Calculated properties

| Crystal | Symmetry | Theory | ΔH_f [eV/atom] |
|---|---|---|---|
| Sr2 Te3 Y1 | C2/m | r2SCAN+rVV10 | -1.84 |
| As1 Ni6 Si1 | P4/mmm | r²SCAN | -0.28 |
| C12H44Cl12In2N6O4 | P-1 | r2SCAN+rVV10 | -0.60 |
| Cr1 Mo1 P2 | Imm2 | r²SCAN | -0.54 |
| Co6 Sc12 Te1 | Im-3 | r²SCAN | -0.28 |
| Cu2CrTi3S8 | R-3m | r²SCAN | -1.25 |
| Ca3 Cu4 Si4 | Immm | r²SCAN | -0.43 |
| TiNiRhCu | F-43m | r²SCAN | -0.43 |